DFT results

When As2 O6 Th1 Tl2 (C2/m) is calculated with DFT-r2SCAN, the bandgap (r2SCAN, SOC not included) is 2.85 eV.
When Cs1 Eu1 S2 (P6$_{3}$/mmc) is calculated with r²SCAN+rVV10, the average volume of cesium atoms by Bader partitioning is 36.5 Å3, the average volume of europium atoms by Bader partitioning is 18.2 Å3 and the average volume of sulfur atoms by Bader partitioning is 33.1 Å3.
When Hf2 Ni1 S4 (Cm) is calculated with DFT-r2SCAN, the CBM effective mass is 0.83 mₑ.
We ran r²SCAN+rVV10 on K4Sm3NpS8 (R-3m) and found that its CBM effective mass is 0.56 mₑ.
When Al2 Se2 Sr1 Te2 (Cccm) is calculated with DFT-HSE06, the calculated band gap E$_{g}$ is 2.90 eV.
We ran r²SCAN+rVV10 on Ba3 S4 Sn1 Te1 (Cmcm) and found that its average volume of barium atoms by Bader partitioning is 27.9 Å3, its average volume of tin atoms by Bader partitioning is 16.6 Å3, its average volume of tellurium atoms by Bader partitioning is 53.0 Å3 and its average volume of sulfur atoms by Bader partitioning is 31.9 Å3.
When Br6 Ir1 Na1 Rb2 (P$\bar{3}$m1) is calculated with r²SCAN+rVV10, the m$_{e}$* (DOS) is 3.0 mₑ, the 300 K effective density of conduction-band states N$_{C}$ is 1.3e+20 cm^-3, the energy of the next conduction band above the lowest one is 0.49 eV, the hole effective mass m$_{p}$* is 3.6 mₑ, the density of states effective mass of holes is 6.1 mₑ and the N$_{v}$ at room temperature is 3.8e+20 cm^-3.
We ran DFT-r2SCAN on La2Rh5Zn2Sn (P4/mbm) and found that its closest Rh–Zn contact distance is 2.50 Å, its closest La–Zn contact distance is 2.82 Å and its closest Rh–Sn contact distance is 2.82 Å.
We ran DFT-r2SCAN on Au4 Ca2 Pt3 (Fmmm) and found that its 400–700 nm absorption cross section per volume of a sphere in water in the small-particle limit is 18 μm²/μm³ and its 700–1350 nm absorption cross section per volume of a sphere in water in the small-particle limit is 4.6 μm²/μm³.
When chalcopyrite In$_{0.5}$Al$_{0.5}$As is calculated with r²SCAN+rVV10, the bulk modulus is 69 GPa.
When KGaSi$_{3}$O$_{8}$ feldspar (P$\bar{1}$) is calculated with DFT-r2SCAN, the CBM effective mass is 0.51 mₑ.
We ran DFT-HSE06 on Ac1 Cl4 La3 O4 (Pmm2) and found that its calculated minimum direct energy gap is 5.73 eV, its calculated band gap with SOC is 5.66 eV and its calculated direct gap E$_{g}$,dir with spin-orbit coupling included is 5.66 eV.
We ran DFT-r2SCAN on Nb1 Pd2 Pt1 (Pmmn) and found that its V/N is 15.4 Å^3/atom.
When Cl8 Fe2 Pu1 (C2/m) is calculated with r²SCAN+U+rVV10, the main component V$_{zz}$ of the EFG tensor at Fe is 10.7 ×10²¹ V/m² and the EFG asymmetry parameter η at the Fe site is 0.49.
When Ba(O2)F (Cm) is calculated with DFT-r2SCAN, the main component V$_{zz}$ of the EFG tensor at Ba is 9.97 ×10²¹ V/m², the EFG asymmetry parameter η at the Ba site is 0.11, the absolute value of eQV_zz/h at the barium nucleus is 56.9 MHz, the maximum barium nuclear quadrupole resonance (NQR) frequency is 28.5 MHz, the main component V$_{zz}$ of the EFG tensor at F is -0.88 ×10²¹ V/m² and the EFG asymmetry parameter η at the F site is 0.69.
We ran DFT-r2SCAN on Au1 Ba1 Pd1 (P$\bar{6}$m2) and found that its R(450 nm) is 42 %, its R(550 nm) is 37 %, its R(633 nm) is 38 % and its R(650 nm) is 38 %.
When Ga1 Pd2 Pr1 (Pnma) is calculated with DFT-r2SCAN, the elastic tensor component C$_{44}$ is 33.6 GPa, the elastic tensor component C$_{55}$ is 46.2 GPa and the elastic tensor component C$_{66}$ is 35.3 GPa.
When ThV2Si2C (P4/mmm) is calculated with DFT-r2SCAN, the R(450 nm) is 46 %, the R(550 nm) is 44 %, the R(633 nm) is 45 % and the R(650 nm) is 46 %.
We ran DFT-r2SCAN on Zr3Ga (I4/mmm) and found that its average volume of zirconium atoms by Bader partitioning is 19.5 Å3 and its average volume of gallium atoms by Bader partitioning is 24.7 Å3.
We ran DFT-r2SCAN on Ru1 S6 Zr3 (R$\bar{3}$) and found that its 400–700 nm absorption cross section per volume of a sphere in water in the small-particle limit is 15 μm²/μm³ and its 700–1350 nm absorption cross section per volume of a sphere in water in the small-particle limit is 11 μm²/μm³.
We ran DFT-r2SCAN on Ca1 Sc2 Zn3 (P4/mmm) and found that its Ca 3d projected DOS at the Fermi level (states/eV per Ca atom) is 0.54, its Sc 3d projected DOS at the Fermi level (states/eV per Sc atom) is 1.09 and its Zn 3d projected DOS at the Fermi level (states/eV per Zn atom) is 0.013.
When Al2 Ga3 Y1 (C2/c) is calculated with DFT-r2SCAN, the Y 4d projected DOS at the Fermi level (states/eV per Y atom) is 0.32, the Ga 4s projected DOS at the Fermi level (states/eV per Ga atom) is 0.044, the Ga 4p projected DOS at the Fermi level (states/eV per Ga atom) is 0.15 and the Al 3p projected DOS at the Fermi level (states/eV per Al atom) is 0.19.
We ran r²SCAN+rVV10 on I4 Zr1 (C2/c) and found that its calculated direct gap E$_{g}$,dir with spin-orbit coupling included is 1.76 eV.
We ran DFT-r2SCAN on Fe1 Si1 Y2 (Amm2) and found that its yttrium 4d occupation number per atom is 2.1, its mean energy of the filled yttrium 4d states measured from the Fermi level is -1.69 eV, its iron 3d occupation number per atom is 6.6, its mean energy of the filled iron 3d states measured from the Fermi level is -2.64 eV, its silicon 3p occupation number per atom is 3.3 and its mean energy of the filled silicon 3p states measured from the Fermi level is -2.37 eV.